Calculated properties

compound & symmetry & system & method & magnetization M [μB per atom] \\
\hline
GaFeVC & P6$_{3}$mc & - & GGA-PBEsol & 0.45 \\
PdCo$_{9}$Fe$_{2}$ & P3m1 & -2% uniaxial strain along [0001] & GGA-PBEsol & 1.61 \\